DFT results

According to PET-MAD-S 1.6 (machine-learned potential), a neutral Pd vacancy in RuRh5Pd2 (I4/mmm) (32-atom cell, from the pure elements) has a defect formation energy of 1.86 eV.

At the r2SCAN meta-GGA level, a (11-20) slab of MgAgCl3 (R-3) (13.0 Å film) shows a mean nearest-neighbour distance of 2.476 Å, a vertical distance between the film's topmost and bottommost nuclei of 12.77 Å and a shortest interatomic distance of 2.343 Å.

According to HSEsol, a (11-20) slab of RbHgBiBr6 (P312) (3.7 Å film) has an E_vac − E_CBM of 3.32 eV.

At the HSEsol level, the (100) surface of VNi2Ga (I4/mmm) (3.9 Å film) (remark: doubtful: it includes the strain energy of another functional's geometry) shows a surface energy σ of 2.20 J/m².

According to r2SCAN+rVV10, a (11-20) slab of Cr2RhN (R3m) (6.7 Å film) has a surface energy σ of 2.23 J/m².

According to r2SCAN meta-GGA, a (100) film of Ti3Ru4Al (about 9 Å thick ({110} on the underlying cubic axes), with Ir for the outermost Al) has a workfunction of 4.69 eV.

According to HSE06 hybrid DFT, CaZnTeO5 (C2/c) has a calculated width of the largest electronic gap close to EF of 3.869 eV and a calculated E_LUMO − E_HOMO of 3.869 eV.

According to r2SCAN meta-GGA, a neutral tellurium vacancy defect in CoTeBr (Cm) (36-atom cell, from the pure elements) (remark: doubtful: it includes the strain energy of another functional's geometry) has a defect formation energy of 1.57 eV.

According to DFT (PBEsol), MgTiAu4 (Cmmm) has a Debye temperature (elastic) of 235.8 K.

According to HSE06 hybrid DFT, a boron atom occupying a carbon lattice site (site 1 of 2) in Zr8Al2C3N3 (P-3m1) (1 in 9) has a DOS within ~0.4 eV of EF of 0.235 states/eV per atom.

According to DFT (PBEsol), a phosphorus atom occupying an oxygen lattice site (site 1 of 3) in Sr2ZnO3 (Pnma) (1 in 24) has a substitution energy E_sub of 4.88 eV.

According to DFT (PBEsol), a neutral platinum-on-yttrium antisite in Y2Pt3AlSi4 (P-4m2) (30-atom cell, from the pure elements) has a defect formation energy of 3.41 eV.

According to DFT (PBEsol), a hafnium atom occupying a niobium lattice site in ordered CrTa0.5Nb0.5C2 (R-3m) (1 in 4) has a DOS within ~0.4 eV of EF of 0.524 states/eV per atom, a spin polarization near EF of 27.64 % and a max. atomic spin moment ms of 1.204 μ_B.

At the PBEsol+U level, a (11-20) slab of ZnIn4P4S (R3m) (8.2 Å film) (remark: doubtful: it includes the strain energy of another functional's geometry) shows a surface energy σ of 0.61 J/m².

According to DFT-LDA, a neutral H interstitial in V5B2P (I4/mcm) (32-atom cell, from the pure elements) (remark: doubtful: it includes the strain energy of another functional's geometry) has a defect formation energy of -0.82 eV.

At the HSE03 level, a (010) slab of GdNbO4 (P2/c) (10.9 Å film) shows a max. atomic spin moment ms of 6.935 μ_B.